Li4H3Cl (Pm-3m) by PBE (remark: doubtful: the cell and its end members may not have kept one structure) => enthalpy of mixing ΔH_mix from the Fm-3m end members LiCl and LiH 127.8 meV atom⁻¹